DFT results

Task: estimate the HSE06 + SOC result for electrons in the conduction band of monoclinic CaGeO8P2 [C2/c, #15].
Answer: max. power factor/τ (Seebeck magnitude ≥ 100 μV/K, T = 300 K) 3.4 ×10¹⁰ W/(m K² s) and max. power factor/τ (Seebeck magnitude ≥ 100 μV/K, T = 600 K) 15 ×10¹⁰ W/(m K² s)